Computed values

Q: What does DFT-PBE give for ScInAl2N4 [Pm]?
A: The mean electronic relative permittivity is 5.915.

Q: What does DFT-PBEsol give for AlCoLiNaO4 [Cm] (remark: doubtful)?
A: The mean electronic relative permittivity is 4.945 and the long-wavelength refractive index (mean over directions) is 2.224.

Task: estimate the DFT-PBE result for KAlGeO4 [P63].
Answer: mean electronic relative permittivity 2.605, long-wavelength refractive index (mean over directions) 1.614 and birefringence (extraordinary less ordinary index) -0.014

Q: What does DFT-PBEsol give for In3Al2GaN6 [Cm] (remark: doubtful)?
A: The mean electronic relative permittivity is 6.999.